First-principles data

Q: What does DFT-HSE06 give for O vacancy with added F near the amorphous La2O3/amorphous SiO2 interface (2.4 angstroms inside the La2O3 (amorphous) from interface 1) (remark: one site in one model; the glass itself may hold the carrier; this method missed its lab check)?
A: The thermodynamic charge-state transition energy (+1/0) measured from the valence band top of amorphous La2O3 is 4.13 eV.